Relaxed structures from a DFT study of interstitial O near the interface of amorphous HfO2 on monolayer MoS2

They can include metastable forms and reference structures, such as a clean host or a free molecule. Learned potentials proposed many of the starting structures, and made any amorphous part.

A periodic cell (H8Hf46Mo16O97S32, charge -2), relaxed in r2SCAN+rVV10:
199
Lattice="12.6898 0 0 0 10.9897 0 0 0 19.6023" pbc="T T T"
S 1.582 1.511 1.503
S 4.723 1.521 1.54
S 7.873 1.506 1.477
S 11.091 1.511 1.476
S 9.496 4.234 1.487
S 12.687 4.243 1.493
S 6.294 4.258 1.526
S 1.585 6.993 1.512
S 7.875 6.999 1.502
S 11.084 6.979 1.457
S 0.007 9.745 1.455
S 3.171 9.76 1.523
S 6.309 9.764 1.546
S 9.494 9.762 1.468
S 3.158 4.262 1.564
S 4.713 7.026 1.575
Mo 9.488 0.594 3.014
Mo 12.667 0.578 3.029
Mo 7.907 3.337 3.04
Mo 11.086 3.335 3.047
Mo 9.487 6.081 3.023
Mo 12.668 6.08 3.042
Mo 11.091 8.829 2.997
Mo 3.142 0.598 3.088
Mo 6.32 0.603 3.089
Mo 1.558 3.333 3.084
Mo 4.736 3.339 3.111
Mo 3.145 6.091 3.115
Mo 6.316 6.09 3.087
Mo 1.569 8.83 3.05
Mo 4.737 8.847 3.111
Mo 7.915 8.837 3.054
S 1.519 1.487 4.609
S 7.935 1.515 4.593
S 11.057 1.485 4.588
S 6.348 4.253 4.639
S 9.497 4.258 4.596
S 12.649 4.262 4.617
S 1.537 7.009 4.634
S 7.929 7.008 4.612
S 11.061 7.006 4.557
S 9.523 9.744 4.572
S 12.661 9.73 4.571
S 3.126 9.752 4.647
S 4.732 1.501 4.664
S 3.141 4.249 4.673
S 4.746 7.008 4.669
S 6.349 9.759 4.652
O 6.765 1.003 7.102
H 11.189 7.372 7.052
H 8.208 0.42 7.181
O 2.339 1.914 7.202
H 9.615 3.45 7.24
O 12.057 2.557 7.279
O 11.844 10.547 7.277
H 6.276 5.506 7.402
O 12.088 7.443 7.396
O 9.101 10.953 7.389
O 6.742 6.351 7.52
O 3.521 6.617 7.51
O 1.495 4.709 7.58
Hf 10.761 1.143 7.679
O 5.203 3.944 7.657
O 9.3 2.839 7.928
O 4.264 9.761 7.884
O 1.823 9.647 7.98
Hf 3.49 4.749 8.2
Hf 0.986 2.798 8.339
Hf 2.925 0.418 8.356
O 10.983 4.969 8.377
Hf 6.025 10.589 8.386
Hf 6.376 2.543 8.484
O 7.442 9.069 8.475
Hf 12.579 9.206 8.453
O 4.769 1.233 8.555
Hf 0.055 5.773 8.586
Hf 3.238 8.132 8.681
O 1.263 7.419 9.105
Hf 7.104 7.172 9.242
O 0.886 1.062 9.324
O 7.506 0.786 9.419
O 7.441 4.177 9.45
O 10.587 8.791 9.401
Hf 9.012 10.082 9.43
O 2.901 3.172 9.504
O 8.98 6.339 9.453
O 10.514 0.613 9.564
Hf 9.521 4.327 9.6
O 5.133 7.725 9.577
O 0.621 4.222 9.989
O 3.483 5.562 10.079
O 2.966 0.088 10.334
O 12.088 6.498 10.435
O 0.367 9.609 10.409
O 5.834 2.526 10.521
O 5.683 10.492 10.528
O 11.079 3.135 10.595
O 3.005 8.212 10.838
O 8.343 8.504 10.821
Hf 10.105 7.295 10.915
O 6.514 6.127 11.037
Hf 1.062 0.432 11.233
O 8.509 2.678 11.163
Hf 0.833 7.82 11.2
Hf 2.698 3.994 11.319
Hf 4.594 6.733 11.338
Hf 6.86 0.983 11.377
Hf 10.188 1.545 11.384
O 10.172 5.288 11.409
O 8.786 10.894 11.359
Hf 6.79 4.084 11.464
Hf 12.086 4.643 11.647
Hf 4.028 10.061 11.69
O 1.393 5.521 11.966
O 1.655 2.274 12.069
O 4.738 4.454 12.15
O 11.547 8.192 12.13
O 11.958 0.713 12.275
O 5.25 8.493 12.409
O 2.075 10.229 12.527
Hf 8.192 9.285 12.739
O 4.614 0.547 12.853
O 8.089 4.677 13.036
O 9.187 7.367 12.976
O 6.708 2.446 13.054
O 1.393 7.882 13.079
O 7.08 10.851 13.195
O 3.662 6.573 13.261
O 9.744 1.648 13.376
O 12.206 3.561 13.381
O 9.888 9.789 13.545
O 2.672 4.012 13.603
O 12.112 6.127 13.681
Hf 1.697 6.059 14.014
Hf 10.981 7.916 14.042
Hf 1.228 2.582 14.124
Hf 11.11 0.305 14.179
Hf 8.435 3 14.228
O 5.932 5.973 14.207
Hf 4.996 7.81 14.307
Hf 5.804 0.881 14.401
Hf 4.531 4.487 14.364
Hf 7.977 6.261 14.375
O 7.145 8.317 14.408
Hf 1.552 9.448 14.382
O 12.191 9.538 14.59
O 1.629 0.535 14.672
O 3.498 9.105 14.851
O 4.661 2.496 15.054
O 9.919 6.175 15.14
Hf 11.47 4.76 15.187
O 0.84 4.528 15.319
O 12.365 1.74 15.363
O 1.338 7.511 15.416
O 7.435 1.765 15.504
O 10.088 3.261 15.478
O 7.747 4.507 15.502
O 3.29 5.668 15.524
O 5.647 10.282 15.645
O 10.098 0.516 15.854
O 9.809 8.722 15.919
O 2.186 2.584 16.098
O 11.917 6.543 16.424
O 5.179 7.783 16.351
O 7.773 6.91 16.484
O 5.226 4.458 16.588
Hf 7.033 8.879 16.572
Hf 1.211 0.71 16.721
O 1.58 9.666 16.669
Hf 3.837 9.495 16.855
Hf 11.143 2.078 17.044
Hf 4.167 2.473 17.044
Hf 10.092 7.112 17.108
O 11.756 4.075 17.174
O 7.996 10.516 17.216
O 3.283 0.523 17.278
Hf 1.153 3.973 17.287
Hf 7.129 5.045 17.308
Hf 0.756 7.717 17.259
O 12.004 0.113 17.431
Hf 3.727 5.952 17.442
Hf 10.183 10.177 17.403
Hf 7.681 1.547 17.466
O 3.008 7.887 17.808
O 5.734 1.577 17.867
O 1.545 5.906 17.875
O 11.533 8.463 17.945
O 0.482 2.206 18.018
O 7.77 3.422 18.139
O 3.175 3.97 18.058
O 5.593 9.403 18.144
O 9.675 1.273 18.217
O 9.105 5.646 18.22
O 8.873 8.483 18.285
O 5.599 6.069 18.502
H 5.809 10.257 18.548
H 9.486 4.853 18.616
H 5.754 6.905 18.959
H 8.712 8.246 19.204

A periodic cell (H8Hf46Mo16O97S32, charge -1, net moment 1 μB), relaxed in r2SCAN+rVV10:
199
Lattice="12.6898 0 0 0 10.9897 0 0 0 19.6023" pbc="T T T"
S 1.549 1.489 1.51
S 4.688 1.5 1.539
S 7.846 1.486 1.478
S 11.061 1.49 1.486
S 6.262 4.236 1.522
S 9.468 4.213 1.486
S 12.656 4.22 1.496
S 1.552 6.973 1.51
S 7.846 6.978 1.494
S 11.054 6.958 1.455
S 3.137 9.742 1.523
S 6.276 9.741 1.539
S 9.465 9.745 1.467
S 12.666 9.727 1.458
S 3.123 4.239 1.564
S 4.678 7.005 1.57
Mo 9.458 0.572 3.021
Mo 12.636 0.557 3.038
Mo 7.875 3.32 3.039
Mo 9.456 6.061 3.02
Mo 12.637 6.06 3.042
Mo 7.883 8.816 3.048
Mo 11.06 8.808 2.995
Mo 3.11 0.575 3.093
Mo 6.287 0.579 3.081
Mo 1.527 3.311 3.089
Mo 4.705 3.319 3.11
Mo 11.055 3.315 3.053
Mo 3.113 6.069 3.111
Mo 6.285 6.07 3.08
Mo 1.538 8.809 3.051
Mo 4.705 8.826 3.107
S 1.488 1.465 4.616
S 7.896 1.497 4.59
S 11.026 1.465 4.597
S 6.317 4.237 4.633
S 9.463 4.241 4.595
S 12.619 4.245 4.62
S 1.508 6.987 4.633
S 7.896 6.988 4.606
S 11.028 6.984 4.555
S 3.096 9.727 4.647
S 6.317 9.735 4.645
S 9.49 9.717 4.566
S 12.629 9.705 4.572
S 4.705 1.481 4.662
S 3.113 4.231 4.672
S 4.716 6.986 4.661
H 11.231 7.378 6.994
H 8.328 0.238 7.133
O 6.901 0.906 7.249
O 2.369 1.945 7.205
H 9.575 3.432 7.22
O 12.081 2.58 7.288
O 11.916 10.583 7.282
H 6.268 5.493 7.39
O 12.113 7.449 7.379
O 9.216 10.837 7.365
O 6.704 6.348 7.541
O 3.545 6.641 7.519
O 1.51 4.736 7.586
Hf 10.801 1.156 7.659
O 5.204 3.932 7.659
O 9.299 2.826 7.928
O 4.248 9.766 7.857
O 1.837 9.653 7.985
Hf 3.497 4.775 8.198
Hf 2.917 0.432 8.345
Hf 1.012 2.825 8.343
O 10.979 4.98 8.375
Hf 12.597 9.207 8.446
O 4.799 1.199 8.527
O 7.468 9.068 8.478
Hf 6.345 2.575 8.556
Hf 0.053 5.785 8.587
Hf 5.949 10.457 8.604
Hf 3.23 8.146 8.69
O 1.263 7.429 9.112
Hf 7.116 7.161 9.245
O 7.529 0.798 9.305
O 0.936 1.079 9.318
O 10.62 8.771 9.392
Hf 9.072 10.047 9.4
O 10.539 0.611 9.545
O 2.927 3.203 9.512
O 7.425 4.199 9.469
O 8.985 6.344 9.451
Hf 9.528 4.332 9.588
O 5.165 7.86 9.592
O 0.617 4.228 9.982
O 3.516 5.599 10.074
O 3.01 0.09 10.334
O 12.093 6.501 10.443
O 0.378 9.629 10.401
O 5.837 2.526 10.536
O 11.074 3.143 10.583
O 5.737 10.537 10.625
O 3.003 8.224 10.85
O 8.368 8.509 10.819
Hf 10.114 7.285 10.93
O 6.501 6.158 11.031
O 8.497 2.643 11.13
Hf 1.082 0.449 11.228
Hf 0.825 7.839 11.207
Hf 2.728 4.014 11.336
Hf 4.585 6.79 11.343
O 8.777 10.912 11.301
Hf 6.96 1.051 11.419
Hf 10.225 1.541 11.363
O 10.173 5.281 11.405
Hf 6.778 4.124 11.488
Hf 12.099 4.648 11.647
Hf 4.007 10.085 11.753
O 1.406 5.524 11.964
O 1.679 2.288 12.064
O 11.547 8.208 12.125
O 4.752 4.454 12.152
O 11.974 0.726 12.258
O 5.255 8.526 12.425
O 2.063 10.233 12.527
Hf 8.182 9.287 12.735
O 4.55 0.543 12.945
O 6.715 2.451 13.046
O 8.091 4.676 13.027
O 9.188 7.372 12.973
O 1.393 7.892 13.082
O 3.67 6.594 13.246
O 7.088 10.883 13.184
O 9.742 1.656 13.348
O 12.222 3.567 13.374
O 9.88 9.809 13.516
O 2.691 4.023 13.611
O 12.115 6.137 13.673
Hf 1.706 6.071 14.014
Hf 10.981 7.927 14.044
Hf 1.244 2.589 14.127
Hf 11.111 0.322 14.172
Hf 8.45 3.008 14.247
O 5.94 5.982 14.197
Hf 5.001 7.817 14.321
Hf 5.806 0.881 14.423
Hf 4.542 4.497 14.391
Hf 7.982 6.272 14.379
O 7.152 8.327 14.404
Hf 1.547 9.453 14.396
O 12.185 9.554 14.577
O 1.633 0.54 14.671
O 3.497 9.106 14.852
O 4.684 2.508 15.07
O 9.925 6.178 15.133
Hf 11.482 4.77 15.184
O 0.852 4.54 15.316
O 12.37 1.751 15.354
O 1.33 7.52 15.417
O 7.447 1.776 15.508
O 10.098 3.269 15.466
O 7.747 4.517 15.498
O 3.303 5.703 15.518
O 5.654 10.274 15.643
O 10.104 0.527 15.842
O 9.826 8.725 15.901
O 2.194 2.593 16.096
O 11.92 6.547 16.424
O 5.184 7.787 16.361
O 7.78 6.916 16.474
O 5.227 4.479 16.583
Hf 7.038 8.885 16.587
Hf 1.217 0.718 16.72
O 1.579 9.673 16.667
Hf 3.838 9.5 16.859
Hf 11.153 2.083 17.043
Hf 4.171 2.476 17.054
Hf 10.096 7.117 17.105
O 11.762 4.081 17.166
O 8.005 10.527 17.198
O 3.288 0.529 17.276
Hf 1.159 3.981 17.287
Hf 7.135 5.055 17.311
Hf 0.756 7.723 17.264
O 12.008 0.12 17.42
Hf 3.734 5.966 17.448
Hf 10.188 10.183 17.391
Hf 7.688 1.555 17.474
O 3.008 7.898 17.811
O 5.74 1.578 17.869
O 1.55 5.914 17.872
O 11.528 8.469 17.942
O 0.486 2.212 18.015
O 7.774 3.431 18.137
O 3.182 3.982 18.055
O 5.594 9.425 18.143
O 9.683 1.277 18.21
O 9.107 5.654 18.216
O 8.861 8.492 18.265
O 5.608 6.069 18.505
H 5.801 10.286 18.537
H 9.487 4.867 18.624
H 5.763 6.883 18.999
H 8.703 8.267 19.188

A periodic cell (H8Hf46Mo16O97S32), relaxed in r2SCAN+rVV10:
199
Lattice="12.6898 0 0 0 10.9897 0 0 0 19.6023" pbc="T T T"
S 11.4 6.68 1.441
S 0.319 9.402 1.435
S 1.931 1.183 1.465
S 11.391 1.189 1.454
S 0.339 3.927 1.456
S 9.792 3.94 1.492
S 1.937 6.654 1.497
S 3.509 9.411 1.536
S 9.776 9.453 1.54
S 3.544 3.91 1.59
S 6.636 3.931 1.635
S 8.162 6.714 1.584
S 5.1 1.167 1.655
S 5.059 6.677 1.651
S 6.614 9.469 1.673
S 8.148 1.172 1.763
Mo 0.32 0.259 2.983
Mo 11.426 3.034 3.01
Mo 0.311 5.761 3.01
Mo 9.831 5.791 3.034
Mo 1.882 8.493 3.04
Mo 11.413 8.51 3.01
Mo 3.434 0.252 3.101
Mo 9.896 0.274 3.109
Mo 1.893 3.002 3.058
Mo 3.46 5.746 3.137
Mo 5.064 3 3.212
Mo 8.284 3.095 3.168
Mo 6.636 5.76 3.189
Mo 5.025 8.482 3.18
Mo 8.226 8.524 3.166
Mo 6.555 0.229 3.327
S 1.823 1.162 4.591
S 11.521 1.209 4.566
S 0.303 3.942 4.578
S 9.927 4.034 4.628
S 1.835 6.681 4.626
S 11.429 6.688 4.553
S 0.298 9.425 4.561
S 9.886 9.417 4.64
S 4.886 1.161 4.748
S 3.415 3.921 4.703
S 5.015 6.645 4.736
S 8.283 6.672 4.688
S 3.389 9.402 4.667
S 6.675 3.925 4.756
S 6.585 9.307 4.759
S 8.777 1.468 4.919
O 7.422 0.754 5.246
H 8.262 10.495 6.774
H 11.002 7.537 7.077
O 2.276 2.12 7.223
H 8.796 3.483 7.162
O 11.734 10.724 7.237
O 11.822 2.637 7.348
O 9.027 10.708 7.315
H 6.126 5.521 7.403
O 11.913 7.593 7.393
Hf 10.506 1.224 7.468
O 6.557 6.385 7.525
O 1.391 4.832 7.597
O 3.46 6.689 7.602
O 5.138 3.955 7.764
O 4.114 9.874 7.819
O 8.71 2.885 7.923
O 1.722 9.852 7.958
Hf 3.397 4.791 8.248
Hf 2.899 0.601 8.324
O 4.962 1.171 8.27
Hf 0.815 2.921 8.33
O 10.827 5.052 8.346
Hf 12.476 9.366 8.404
O 7.351 9.046 8.476
Hf 6.397 2.665 8.638
Hf 12.598 5.894 8.564
Hf 3.069 8.286 8.623
Hf 5.774 10.284 8.86
O 1.109 7.581 9.046
O 7.308 0.731 9.205
O 0.851 1.182 9.293
Hf 7.014 7.103 9.26
O 10.268 0.778 9.382
O 8.927 6.496 9.421
O 10.526 8.909 9.423
Hf 8.912 10.102 9.382
O 2.789 3.261 9.566
O 7.273 4.491 9.555
Hf 9.413 4.458 9.608
O 5.098 8.149 9.569
O 0.408 4.327 9.899
O 3.504 5.625 10.132
O 2.979 0.248 10.323
O 12.006 6.611 10.444
O 0.258 9.773 10.358
O 5.768 2.606 10.509
O 10.944 3.25 10.569
O 2.863 8.36 10.759
O 8.248 8.595 10.84
O 5.605 10.65 10.791
Hf 10.028 7.415 10.94
O 8.382 2.717 10.978
O 6.304 6.298 11.095
Hf 0.98 0.588 11.189
Hf 0.692 8.001 11.174
O 8.693 0.002 11.289
Hf 10.134 1.616 11.282
Hf 4.418 7.032 11.294
Hf 6.932 1.138 11.412
Hf 2.739 4.066 11.421
O 10.072 5.398 11.377
Hf 6.648 4.235 11.544
Hf 12.014 4.736 11.63
Hf 3.846 10.253 11.86
O 1.323 5.511 11.956
O 1.598 2.373 12.085
O 11.457 8.33 12.129
O 11.858 0.82 12.186
O 4.685 4.329 12.259
O 5.049 8.667 12.481
O 1.883 10.313 12.491
Hf 8.076 9.367 12.752
O 6.676 2.507 13.02
O 8.014 4.753 13.014
O 9.101 7.465 12.982
O 1.326 7.958 13.034
O 4.342 0.68 13.066
O 3.571 6.622 13.139
O 6.958 10.956 13.171
O 9.629 1.764 13.269
O 12.132 3.651 13.366
O 9.771 9.905 13.516
O 12.017 6.223 13.647
O 2.598 4.1 13.672
Hf 1.605 6.144 13.985
Hf 10.995 0.432 14.132
Hf 1.147 2.667 14.14
Hf 10.883 8.014 14.059
O 5.844 6.025 14.185
Hf 8.367 3.09 14.257
Hf 4.85 7.822 14.33
Hf 5.721 0.956 14.444
Hf 4.459 4.539 14.427
Hf 7.88 6.359 14.379
O 7.012 8.391 14.386
Hf 1.429 9.526 14.385
O 12.076 9.663 14.552
O 1.538 0.613 14.668
O 3.386 9.176 14.84
O 4.611 2.576 15.117
O 9.819 6.242 15.125
Hf 11.392 4.853 15.167
O 12.271 1.832 15.343
O 0.761 4.638 15.325
O 10.013 3.341 15.448
O 1.194 7.607 15.379
O 7.357 1.862 15.514
O 7.637 4.598 15.49
O 3.263 5.9 15.467
O 5.542 10.383 15.682
O 10.004 0.613 15.81
O 9.732 8.79 15.877
O 2.089 2.672 16.109
O 11.807 6.639 16.394
O 5.08 7.881 16.357
O 7.681 6.997 16.467
O 5.112 4.563 16.59
Hf 6.92 8.964 16.589
O 1.475 9.749 16.647
Hf 1.111 0.792 16.714
Hf 3.735 9.59 16.851
Hf 11.051 2.16 17.035
Hf 4.063 2.547 17.085
Hf 9.989 7.188 17.101
O 11.653 4.163 17.159
Hf 0.644 7.811 17.241
O 7.908 10.603 17.163
O 3.178 0.606 17.293
Hf 1.044 4.06 17.297
Hf 7.036 5.132 17.307
O 11.902 0.19 17.397
Hf 3.625 6.062 17.433
Hf 10.086 10.259 17.36
Hf 7.583 1.626 17.478
O 1.436 6.007 17.837
O 2.901 7.987 17.801
O 5.639 1.67 17.9
O 11.417 8.542 17.932
O 0.368 2.281 18.011
O 7.688 3.506 18.12
O 3.067 4.085 18.052
O 9.582 1.34 18.2
O 9.009 5.722 18.214
O 5.495 9.48 18.168
O 8.757 8.58 18.259
O 5.509 6.173 18.473
H 9.391 4.926 18.604
H 5.702 10.324 18.594
H 5.668 7.005 18.936
H 8.646 8.401 19.198

A periodic cell (H8Hf46Mo16O97S32, charge -2), relaxed in r2SCAN+rVV10:
199
Lattice="12.6898 0 0 0 10.9897 0 0 0 19.6023" pbc="T T T"
S 7.983 1.506 1.409
S 11.219 1.512 1.403
S 0.119 4.246 1.444
S 9.607 4.236 1.433
S 11.199 6.969 1.415
S 0.126 9.736 1.414
S 9.612 9.739 1.405
S 1.698 1.512 1.454
S 4.831 1.523 1.498
S 3.274 4.272 1.529
S 6.402 4.266 1.49
S 1.7 6.991 1.482
S 7.979 6.99 1.474
S 3.284 9.748 1.488
S 6.42 9.754 1.506
S 4.825 7.029 1.561
Mo 9.617 0.587 2.926
Mo 0.09 0.58 2.978
Mo 3.247 0.589 3.04
Mo 6.441 0.601 3.033
Mo 1.674 3.33 3.041
Mo 8.023 3.334 2.987
Mo 11.199 3.331 2.985
Mo 0.091 6.076 3.004
Mo 9.601 6.073 2.981
Mo 1.679 8.828 3.02
Mo 8.032 8.835 3.013
Mo 11.206 8.823 2.951
Mo 4.848 3.344 3.072
Mo 3.255 6.091 3.091
Mo 6.427 6.086 3.066
Mo 4.85 8.848 3.086
S 8.09 1.502 4.503
S 11.166 1.488 4.521
S 9.613 4.245 4.548
S 11.171 7 4.513
S 0.073 9.739 4.536
S 9.644 9.755 4.514
S 1.629 1.484 4.567
S 4.833 1.495 4.593
S 0.065 4.249 4.569
S 3.25 4.244 4.639
S 6.468 4.238 4.607
S 1.641 7.008 4.606
S 8.048 7.005 4.58
S 3.234 9.754 4.613
S 6.474 9.766 4.612
S 4.855 7.008 4.65
H 6.028 1.241 6.579
O 6.908 1.565 6.805
H 11.219 7.438 6.981
H 8.15 0.358 7.129
O 2.41 2.022 7.23
O 11.977 2.583 7.316
O 11.665 10.703 7.29
O 9.01 10.908 7.337
H 6.207 5.414 7.429
O 12.103 7.547 7.351
O 6.608 6.298 7.529
O 1.523 4.754 7.6
O 3.544 6.607 7.644
Hf 10.502 1.351 7.696
O 5.255 3.884 7.831
O 4.185 9.776 7.829
O 1.774 9.771 7.969
O 9.009 2.753 8.21
Hf 0.936 2.852 8.312
Hf 3.525 4.7 8.29
O 10.976 5.059 8.294
Hf 2.991 0.519 8.372
O 4.975 1.048 8.448
Hf 12.491 9.363 8.365
O 7.432 8.969 8.484
Hf 6.635 2.578 8.574
Hf 0.055 5.839 8.57
Hf 3.134 8.21 8.641
Hf 5.834 10.191 8.91
O 1.21 7.508 9.107
Hf 7.11 7.027 9.246
O 0.924 1.124 9.307
O 7.388 0.583 9.354
O 9.01 6.413 9.364
O 10.585 8.787 9.386
Hf 8.994 10.039 9.385
O 10.437 0.613 9.54
Hf 9.536 4.332 9.456
O 2.879 3.168 9.592
O 7.407 4.384 9.563
O 5.177 8.061 9.588
O 0.479 4.24 9.88
O 3.583 5.524 10.179
O 0.279 9.723 10.348
O 3.004 0.143 10.384
O 5.899 2.5 10.531
O 11.016 3.134 10.548
O 12.113 6.525 10.469
O 2.951 8.284 10.787
O 8.325 8.487 10.838
O 5.627 10.524 10.849
Hf 10.099 7.29 10.897
O 8.438 2.601 11.144
O 6.389 6.186 11.081
Hf 1.021 0.501 11.19
Hf 0.751 7.974 11.168
O 10.153 5.296 11.343
Hf 4.52 6.942 11.291
O 8.778 10.867 11.348
Hf 6.979 1.022 11.435
Hf 10.178 1.54 11.353
Hf 2.846 3.948 11.449
Hf 6.765 4.104 11.521
Hf 12.077 4.632 11.602
Hf 3.881 10.133 11.897
O 1.397 5.334 11.992
O 1.671 2.266 12.106
O 11.506 8.24 12.129
O 11.932 0.745 12.262
O 4.782 4.197 12.289
O 5.114 8.552 12.515
O 1.884 10.175 12.495
Hf 8.153 9.255 12.747
O 8.095 4.635 13.049
O 9.156 7.346 12.986
O 1.387 7.823 13.036
O 4.359 0.538 13.146
O 6.712 2.38 13.104
O 3.641 6.495 13.129
O 7.006 10.818 13.2
O 9.697 1.627 13.357
O 12.179 3.546 13.371
O 9.834 9.78 13.555
O 2.684 3.96 13.706
O 12.083 6.119 13.665
Hf 1.682 6.016 13.978
Hf 10.938 7.892 14.042
Hf 1.196 2.55 14.136
Hf 11.068 0.296 14.163
O 5.918 5.903 14.198
Hf 8.417 2.965 14.279
Hf 4.906 7.681 14.341
Hf 4.549 4.398 14.422
Hf 7.947 6.239 14.386
O 7.076 8.271 14.403
Hf 1.484 9.393 14.392
Hf 5.79 0.838 14.461
O 12.138 9.516 14.586
O 1.58 0.483 14.679
O 3.447 9.053 14.847
O 9.889 6.135 15.138
O 4.68 2.455 15.152
Hf 11.457 4.736 15.167
O 0.829 4.516 15.325
O 12.331 1.719 15.364
O 1.273 7.476 15.389
O 10.073 3.235 15.482
O 7.705 4.481 15.518
O 3.354 5.789 15.461
O 7.425 1.742 15.57
O 5.608 10.264 15.713
O 10.076 0.488 15.847
O 9.777 8.682 15.905
O 2.149 2.542 16.114
O 11.882 6.508 16.421
O 5.147 7.754 16.366
O 7.74 6.878 16.48
O 5.185 4.45 16.613
Hf 6.996 8.847 16.581
Hf 1.17 0.671 16.722
O 1.538 9.627 16.66
Hf 3.805 9.469 16.852
Hf 11.114 2.05 17.047
Hf 4.124 2.417 17.101
Hf 10.061 7.076 17.102
O 11.727 4.049 17.169
Hf 0.719 7.686 17.244
O 7.968 10.485 17.216
O 3.238 0.482 17.309
Hf 1.113 3.939 17.294
Hf 7.096 5.023 17.325
O 11.971 0.079 17.428
Hf 3.702 5.943 17.43
Hf 10.15 10.144 17.393
Hf 7.643 1.512 17.529
O 1.521 5.882 17.846
O 2.972 7.867 17.805
O 5.694 1.548 17.934
O 11.497 8.433 17.932
O 0.439 2.171 18.025
O 3.135 3.957 18.049
O 9.65 1.238 18.22
O 7.742 3.401 18.154
O 9.072 5.62 18.22
O 5.559 9.336 18.169
O 8.835 8.45 18.268
O 5.565 6.067 18.502
H 9.456 4.83 18.619
H 5.777 10.174 18.601
H 5.711 6.92 18.931
H 8.673 8.211 19.188
